First-principles data

MgO, oxygen vacancy neighboring a lithium atom occupying a magnesium lattice site, charge state -1 by r2SCAN (remark: such values missed their lab check, which had only other elements; the frozen core may make Mg's shifts 10 to 20% too large) => initial-state Mg 2p binding-energy shift from the perfect crystal (mean over 4 atoms 2.3 Å from the defect's centre) -0.39 eV, initial-state Mg 2p binding-energy shift from the perfect crystal (one atom 3.1 Å from the defect's centre) -0.42 eV, initial-state Mg 2p binding-energy shift from the perfect crystal (one atom 3.2 Å from the defect's centre) -0.42 eV, initial-state Mg 2p binding-energy shift from the perfect crystal (mean over 4 atoms 3.7 Å from the defect's centre) -0.41 eV, initial-state Mg 2p binding-energy shift from the perfect crystal (mean over 3 atoms 4.3 Å from the defect's centre) -0.43 eV